Calculated properties

Crystal; Case; Theory; Remark; Bader charge on Sn at the site of attack [e]; Partial charge (Bader) on the leaving O [e]; Bader charge of the molecule-derived Br [e]; Bader charge q(H) of the transferred atom [e]
SnO2 with an amorphous structure; reaction Sn-O + HBr → Sn-Br + H-O of one molecule with one Sn-O bond, product, from one representative scissile bond (2.05 Å) with the attacked Sn centre bound to 6 O and the leaving-group O bound to 3 Sn at 102° and 130° to the scissile bond; r²SCAN+rVV10; "a learned potential made the glass; other bonds change too"; 2.48; -1.33; -0.54; 0.65